Simulation summary

Crystal & Space group & Case & Method & Remark & Result \\
\hline
trigonal LN & - & rhenium-on-niobium substitution (Re_Nb) & r2SCAN & - & rhenium Bader net charge at a total defect charge of +2 3.15 e; rhenium Bader net charge at a total defect charge of +1 2.90 e; rhenium Bader net charge at a total defect charge of 0 2.65 e; rhenium Bader net charge at a total defect charge of -1 2.38 e \\
monoclinic arsenic(III) selenide & P21/c & rhenium-on-arsenic substitution (Re_As), 4e Wyckoff site, 3 Se neighbours, mean distance 2.43 Å & r2SCAN+rVV10 & this charge state isn't settled & rhenium Bader net charge at a total defect charge of +2 0.99 e; rhenium Bader net charge at a total defect charge of +1 0.92 e \\